## amorphous form of Ga2O3, O atom (bonded to 3 Ga at 1.84 to 2.03 Å) (the higher in coupling of 2 such), defect-free, quenched sample 1
HSE06 on r2SCAN geometries results
remark: such values missed their lab check; a learned potential made the glass
C_Q(¹⁷O): 6.73 MHz

## interstitial H in amorphous In-Ga-Zn oxide (In:Ga:Zn = 1:2:1), 171-atom sample no. 6
DD-PBE0 + transition-state theory with r2SCAN prefactors results
remark: a learned potential made the glass; the activation energy is too high, to judge by measurements
log10 D (cm²/s) at 100 °C, q = +1: -18.3
log10 D (cm²/s) at 200 °C, q = +1: -14.8
log10 D (cm²/s) at 300 °C, q = +1: -12.5
log10 D (cm²/s) at 400 °C, q = +1: -10.9

## unsupported 5-cation-layer Hf0.5Zr0.5O2 (-111) slab cleaved from the monoclinic P21/c phase, Hf and Zr in alternate planes, with 6 H2O taken up on each face per 44 Å² cell
LDA on r2SCAN+rVV10 geometries results
remark: the same calculation in r2SCAN+rVV10 missed its lab check
surface energy per unit area (mean of both faces, relative to the crystal and free H2O at 0 K): -1.59 J m-2
E_ads per H2O on the clean slab (negative if exothermic): -1.340 eV

## amorphous In-Ga oxide (In:Ga = 1:2), In atom (with a share of the trapped electrons; neighbours O at 2.04, 2.11, 2.18 and 2.35 Å; nearest metal In at 2.94 Å; 2.14 Å from the defect) at an O vacancy (charge 0; the missing O was bonded to 4 In; nearest metals In at 1.9 Å, In at 2.1 Å, In at 2.2 Å, Ga at 3.3 Å and In at 3.6 Å)
r²SCAN results
remark: not checked against measurements; a learned potential made the glass; with the core hole its sign may differ
initial-state In 1s binding energy relative to the average for indium in the defect-free film: 0.29 eV
initial-state In 1s core-level binding energy shift relative to the same atom in the defect-free structure: -0.08 eV

## WC (P-6m2), free-standing 1.85 nm thick (0001) film, 13 atomic layers, both faces W-terminated, 300 K, current along [11-20]
PBEsol + non-self-consistent spin-orbit coupling on rescaled r2SCAN geometries results
remark: not checked against measurements
ballistic Landauer conductance per unit width at μ − E_F = -0.2 eV: 10.1 G₀/nm
ballistic Landauer conductance per unit width at μ − E_F = -0.1 eV: 9.71 G₀/nm
ballistic Landauer conductance per unit width at μ − E_F = +0.1 eV: 7.89 G₀/nm
ballistic Landauer conductance per unit width at μ − E_F = +0.2 eV: 8.12 G₀/nm

## the reaction cyclo[CCCH2CHCHCCHCH]* → cyclo[CCCH2CHCCCHCH]* + H* on Al/Ir-terminated IrAl(110)
RPBE//rev-vdW-DF2 results
remark: not checked against measurements
ΔE of reaction with adsorbates at infinite separation: -0.13 eV

## antipolar orthorhombic Pbca HfO2 with a samarium cation fraction of 6.25% and a compensating oxygen-vacancy concentration of 1.56% of O sites, stress-free, one quasi-random Hf30Sm2O63 cell
r2SCAN+rVV10 results
V per cation: 33.48 Å^3

## the gas-phase ion-pair formation e⁻ + MoCl5(NHtBu) → MoCl5⁻ + NHtBu⁺ (rearranged) + e⁻
ωB97M-V//ωB97X-D3(BJ) results
remark: not checked against measurements; far from the other functionals; the neutral has a lower form
thermochemical reaction threshold ΔE(0 K): 1.70 eV

## free pair of neutral boron and copper atoms, lowest electronic state found, the interaction energy over the bare nuclei's repulsion
scalar-relativistic r2SCAN results
remark: not checked against measurements
screening function at r = 1.4 Å: 9.42e-05
screening function at r = 1.5 Å: -0.000897
screening function at r = 1.6 Å: -0.00160

## wurtzite GaN (P6_3mc), B_Ga–v_N, in its lowest form at each charge
HSE06 results
remark: not checked against measurements
relaxation volume of the defect with charge +3, electron chemical potential at the VBM: 0.9 Å^3
ΔV_rel (q = +3, E_F = E_C): 19.2 Å^3
biaxial strain coefficient of the formation energy ((001) plane, tensile strain positive) in charge state +3, Fermi energy at the valence-band maximum: -140 meV/%
rate of change of the formation energy with uniaxial-stress tensile strain along [100], q = +3, Fermi energy at the valence band edge, lowest value over orientations: -78 meV/%
max. dE_f/dε over orientations (uniaxial stress ∥ [100], tensile ε > 0, q = +3, E_F = E_VBM): 12 meV/%

## rearranged configuration of a-Al2O3 with surface OH after HF adsorption at 7.2 molecules/nm², 1.11 nm² cell
r2SCAN+rVV10 results
remark: a rebuilt layer, which a real surface needn't reach; from a provisional projection; one patch of a glass that a learned potential made
mean H-O ICOHP for added hydrogen bonded to 1 O: -9.35 eV
mean ICOBI per H–O bond, added H with 1 O neighbours: 0.74

## Si(100)-(2×1):H (one H on each dimer atom) with 3.4 H per nm² replaced by Cl, removal of one surface atom as SiCl2(g), 1.18 nm² cell
r2SCAN+rVV10 results
remark: not checked against measurements; an upper bound
lowest-energy removal cost among the sites examined, any ligands taken off the surface: 5.72 eV

## amorphous SiO2 with 4.1 OH/nm², reaction O-H* + Ru(acac)2(CO)2 → O-Ru(acac)(CO)2* + Hacac (Ru(acac)2(CO)2 = bis(acetylacetonato)dicarbonylruthenium) at a full inhibitor layer of bis(dimethylamino)dimethylsilane (bound by SiMe2(NMe2)2 + H* → SiC4H12N* + C2H7N; 2.1 per nm²), less one molecule per cell,, 1.45 nm² cell
HSE06-D3(BJ)//r2SCAN+rVV10 results
remark: not checked against measurements; one patch of a glass that a learned potential made; the reference layer relaxed to a lower form; the slab has a lower form
E_TS − E(separated reactants): 0.58 eV
transition-state energy relative to the adsorbed state: 1.76 eV
ΔE_TS = E_TS(with inhibitor) − E_TS(without inhibitor), best site on each surface: 0.98 eV
final-state energy with products adsorbed, relative to reactants at infinite separation: 0.02 eV
overall energy change of reaction from isolated reactants to isolated products: 0.84 eV

## 4H-SiC, B_Si–H_i, 4H polytype, charge -1, spin 1/2, on the hexagonal site of Si, about C3v symmetry, nucleus: C with 1 H at 1.09 Å and 3 Si at 1.85 Å, 2.8 Å from the atom with the most spin
DD-PBE0 on HSE06 geometries results
¹³C isotropic hyperfine parameter a_iso: 27.6 MHz
anisotropic ¹³C HFC A_aniso (A∥ = A_iso + 2A_aniso): 3.23 MHz
spin density integrated over the atom's Voronoi cell: 0.025 electrons

## bare (0001) face of ruthenium, reaction Hf(NEtMe)4 → C12H31HfN4* + H* (by C-H scission; Hf(NEtMe)4 = tetrakis(ethylmethylamido)hafnium) at a full inhibitor layer of trimethoxy(propyl)silane (bound by Si(nPr)(OMe)3 → SiC6H15O3* + ½ H2; 1.9 per nm²), less one molecule per cell,, 1.57 nm² cell
rev-vdW-DF2//r2SCAN+rVV10 results
remark: not checked against measurements
E_TS − E(separated reactants): -0.60 eV
transition-state energy relative to the adsorbed state: 0.96 eV
ΔE_TS = E_TS(with inhibitor) − E_TS(without inhibitor), best site on each surface: 2.11 eV
final-state energy with products adsorbed, relative to reactants at infinite separation: -1.42 eV

## gaseous FeS2⁻, sextet, anion of: iron disulfide
PBE0-D3(BJ)//ωB97X-D3(BJ) results
remark: the quartet is spin-contaminated, so the true gap may differ much
electronic spin-state splitting E_quartet − E_sextet: 0.39 eV

## AlN(0001) with 0.75 ML NH2 + 0.25 ML NH3 on the surface Al atoms, reaction N-H* + HfCpCl3 → N-HfCl3* + CpH (HfCpCl3 = trichloro(cyclopentadienyl)hafnium), 1.00 nm² cell
HSE06-D3(BJ)//r2SCAN+rVV10 results
remark: r2SCAN+rVV10 missed its lab check on barriers; the polar slab has an unscreened field; the saddle may be that of another motion
transition-state energy relative to the adsorbed state: 1.45 eV
E_TS − E(separated reactants): 0.72 eV

## wurtzite GaN alloyed with Mg and Hf at 8.33% and 8.33% of the cation sites, respectively, (0001) film at 0% biaxial strain, one quasi-random Ga40Mg4Hf4N48 cell
r2SCAN+rVV10 results
remark: not checked against measurements
static k value perpendicular to the c-axis at fixed strain: 9.87
clamped static relative permittivity along the c axis: 11.88

## amorphous multicomponent oxide with In, Ga and Zn cations in a mole ratio of 1:1:2, Zn atom (bonded to 4 O at 1.95 to 2.17 Å), defect-free, quenched sample 6
r2SCAN with semicore states results
remark: such values missed their lab check; a learned potential made the glass
electric quadrupole interaction constant C_Q(⁶⁷Zn): 31.7 MHz

## gas-phase dissociative electron attachment e⁻ + WO(NMe2) → W(NMe2)⁻ + O
ωB97M-V//ωB97X-D3(BJ) results
remark: not checked against measurements
thermochemical reaction threshold ΔE(0 K): 6.72 eV

## amorphous InGaZnO4 (cooled at 3 K/ps), O atom (bonded to 2 Ga and 1 Zn; 2.69 Å from the defect) at interstitial H (charge -1; as a hydroxyl; nearest metals Ga at 2.4 Å, Zn at 2.5 Å, Zn at 2.6 Å, In at 2.7 Å and In at 2.8 Å)
HSE06 on r2SCAN geometries results
remark: such values missed their lab check; a learned potential made the glass; metals trap two of the electrons, and in HSE06 such forms are almost never as stable as charge +1; includes a lasting rearrangement of the glass
C_Q(¹⁷O): 5.57 MHz

## low-k organosilicate glass (SiCOH) with a 1:1 CH3:Si ratio (Si22C22O33H66 supercell), reaction Si-O + HF → Si-F + H-O of one molecule with one Si-O bond, lowest found in a search over such bonds
rev-vdW-DF2 on r2SCAN+rVV10 geometries results
remark: the same calculation in r2SCAN+rVV10 missed its lab check on reaction energies; the glass is a bond-switching model
ΔE_rxn (vs. free molecule + empty glass, negative = favourable): -0.78 eV

## polar orthorhombic (Pca21) Hf0.5Zr0.5O2 with Y on 6.25% of the cation sites and compensating vacancies on 1.56% of the O sites, (001) film at 0% biaxial strain, one quasi-random Hf15Zr15Y2O63 cell, uniform polarization reversal with oxygen crossing the cation planes, through Pbcm
PBEsol results
remark: the same calculation in r2SCAN+rVV10 missed its lab check; real films switch at far lower fields
forward intrinsic coercive field (maximum-slope estimate from the switching path): 17.7 MV/cm
homogeneous-switching coercive field from the path's steepest slope, backward: 16.9 MV/cm

## reaction of SiH2(SiH3)-SiH3 with H2O2/NH3 in water (Si-Si bond oxidation, silicon cluster model), 3 further explicit waters, etchant at 1 mol/L, its parts already together, multistep oxidation
ωB97M-V/C-PCM//B3LYP-D4 results
remark: this method missed its lab check
activation free energy at 25 °C (largest rise from the reactants or any earlier minimum): 90.6 kJ/mol
log10 of the Eyring rate constant per bond (s⁻¹) at 25 °C and 1 M preassociated etchant: -3.1